Simulation summary

intermetallic LiNbOsSn(110) surface (F-43m), d$_{slab}$ = 8.9 Å; rev-vdW-DF2; work function: 4.15 eV
niobium nickel arsenide NbNiAs (Pnma), (001) surface, d$_{slab}$ = 10.8 Å; SG4; work function: 3.93 eV
intermetallic Sc$_3$RhPd$_2$Ga$_3$(10-10) surface (P-62m), d$_{slab}$ = 19.0 Å; BEEF-vdW; work function: 4.01 eV
intermetallic Sc$_2$Ru$_3$In(100) surface (Cmmm), d$_{slab}$ = 6.6 Å; r²SCAN+D3(BJ)-ATM; work function: 4.36 eV
ScSbSe$_3$, cadmium at the antimony position in a sheet, 1 out of 4; r2SCAN (remark: doubtful); work function: 6.24 eV
strontium magnesium palladium germanide SrMgPdGe$_2$ (I-4m2), (100) surface, d$_{slab}$ = 8.6 Å; HSE12s; work function: 3.43 eV
Ti2NbCo (P4/mmm), (110) surface, 8.5 Å film; PBEsol; work function: 4.19 eV
strontium iridium silicide SrIrSi (P4/nmm), (100) surface, d$_{slab}$ = 12.2 Å; HSE06; work function: 3.20 eV
intermetallic KAu$_3$Sn$_3$(010) surface (Pmmn), d$_{slab}$ = 11.5 Å; LDA; work function: 4.19 eV
intermetallic Ca$_4$IrCu(001) surface (C2/c), d$_{slab}$ = 5.3 Å; optB88-vdW; work function: 2.28 eV
zirconium molybdenum boride Zr$_2$MoB$_6$ (P6/mmm), (10-10) surface, d$_{slab}$ = 4.6 Å; PBEsol; work function: 4.21 eV
SrAu3Si2 (C2/m), (100) surface, 7.3 Å film; rev-vdW-DF2; work function: 3.66 eV